Calculated properties

Compound & Space group & Case & Theory & Remark & Magnetic moment [μB/atom] \\
\hline
MnFe$_2$Al$_4$ & No. 166 & - & PBEsol & - & 0.72 \\
YZr4Mn5 & P4/mmm & - & r²SCAN & - & 0.98 \\
RuAg$_6$Pd$_2$ & No. 71 & - & r²SCAN & doubtful & 0.27 \\
TiV$_3$Mn$_4$ & No. 12 & - & MS-B86bl & - & 0.05 \\
RuCrSb2 & Pmc21 & spins 90° spiral & AM05 & - & 0.00 \\
Hf$_2$CrMn & No. 225 & - & HSE06 & - & 0.73 \\
FeVP$_2$O$_8$F$_2$ & No. 2 & - & HSE06 & - & 0.36 \\
ScNiCr$_2$O$_6$ & No. 146 & - & MS-PBEl & not the ground state & 0.70 \\
Rb$_2$FeF$_5$ & No. 123 & +3% [001] uniaxial strain, lateral dimensions fixed & LDA+U & - & 0.00 \\
FeCu$_2$ & No. 69 & - & PBEsol & not the ground state & 0.00 \\
MnB$_4$ (manganese tetraboride) & No. 71 & +1.5% biaxial strain in (001), no Poisson relaxation & OFR2 & - & 0.12 \\
MnFe$_2$SiGe & No. 25 & - & HSEsol & - & 1.74 \\